First-principles data

At the r2SCAN+rVV10 level, AuN2Te (space group #2) shows a shear modulus of 4.6 GPa, a Young's modulus of 12.2 GPa, a Poisson ratio of 0.31, a density of 5.67 g/cm³, a hydrostatic bulk modulus of 8.8 GPa and a universal anisotropy index of 3.7.

According to r2SCAN shifted to the HSE06 gap, YBeF5 (space group #15) has a refractive index at 589 nm (along b) of 1.37, a refractive index at 589 nm (at 30° from c) of 1.38 and a refractive index at 589 nm (at 58° from a) of 1.39.